First-principles data

reaction Ru(cymene)(chd)* → Ru(cyclo[CH2CHCHCHCHCH])(cymene)* + H* on Ru(10-15), chd: 1,3-cyclohexadiene, cymene: p-cymene
functional: optB88-vdW//rev-vdW-DF2
remark: this method puts whole depositions too far uphill
Δ_rE for separately adsorbed species: -0.54 eV

OH-terminated a-InGaZnO₄, 6.9 OH/nm², etch step *Ga + *OH + HF(g) + H2O(g) → *Ga-F + H2O(g) + H2O(g) (HF turning OH into H2O, with H2O as the proton's relay, with its F going to Ga), 1.16 nm^2 surface supercell
functional: ωB97M-V//r²SCAN+rVV10
remark: not checked against measurements; one patch of a glass that a learned potential made; the surface is metastable, as it has a lower form
coadsorption energy of the two molecules before reaction (negative = bound): -1.55 eV
E_rxn, isolated reactants to isolated products: -0.34 eV
E_rxn at the best site found, isolated reactants to isolated products: -0.38 eV
ΔE from separated reactants to adsorbed products, prior to desorption: -1.68 eV
E_des of both gaseous products: 1.34 eV

amorphous In-Ga oxide (In:Ga = 1:5), Ga atom (bonded to 4 O at 1.84 to 1.88 Å) (the lower in coupling of 2 such), defect-free, quenched sample 1
functional: r²SCAN with semicore states
remark: such values missed their lab check; a learned potential made the glass
⁷¹Ga quadrupole coupling constant (C_Q): 14.3 MHz

(111) facet of In₂O₃ in the bixbyite structure, hydroxylated to 3.4 bridging OH per nm², C atom (in C2H5S; bonded to 3 H and C) of reacted EtSH (split into C2H5S (on In) and H (on O)), adsorbed at an areal density of 0.56/nm²
functional: PBEsol ΔSCF on r²SCAN+rVV10 geometries
remark: its lab check passed, but had no case like this; other products may be lower
C 1s XPS peak position on a binding-energy scale zeroed at the adsorbate-free surface's vacuum level and calibrated with one measured line: 289.36 eV